(110)-oriented PdAg2O2 surface (space group #12), 11.3 Å film
functional: LDA
IP: 5.75 eV

RbAuTe (space group P63/mmc), (11-20) surface, 7.0 Å film
functional: MGGAC
IP: 4.72 eV

(100)-oriented BiAgSF2 surface (space group #63), 5.7 Å film
functional: r²SCAN
IP: 6.49 eV

Bi4Sb2SeTe8 (space group #8), two-dimensional (2D) nanosheet, 1 layer
functional: r2SCAN+D3(BJ)
remark: doubtful
IP: 5.42 eV

TiHf2S5Se (space group #8), two-dimensional (2D) nanosheet, 2 layers
functional: r2SCAN+D3(BJ)
IP: 6.28 eV

(100)-oriented KHSe3 surface (space group #2), 6.3 Å film
functional: BEEF-vdW
IP: 4.75 eV

(010)-oriented CdBe2Se3 surface (space group #43), 17.4 Å film
functional: r²SCAN
IP: 5.95 eV

(001)-oriented zinc diarsenide surface (space group #96), 19.3 Å film
functional: SCAN+rVV10
IP: 4.92 eV

(010)-oriented tribarium tungstate surface (space group #12), 9.1 Å film
functional: PBEsol
IP: 4.92 eV

InAlSe2 (space group C2/c), (010) surface, 12.1 Å film
functional: TASK
IP: 5.94 eV

(100)-oriented ordered CdS0.8Te0.2 surface (space group #119), 8.5 Å film
functional: HSE12
IP: 5.89 eV

Bi2Sb3GaTe9 (space group #8), two-dimensional (2D) nanosheet, 1 layer
functional: PBEsol+D3
remark: doubtful
IP: 4.87 eV

(010)-oriented PtGeTe surface (space group #29), 12.6 Å film
functional: HSE03
IP: 5.17 eV

PtS2Cl2 (space group #12), two-dimensional (2D) nanosheet, 4 layers
functional: LDA
IP: 6.88 eV

Ca2ScBiO6 (space group P21/c), (010) surface, 11.5 Å film
functional: PBEsol
IP: 6.10 eV

(11-20)-oriented TaLa2LiO6 surface (space group #148), 11.3 Å film
functional: HISS+SOC
remark: doubtful: the cells may differ in a second way, such as a distortion that only some of them made, so their differences needn't come from the stated change
IP: 8.03 eV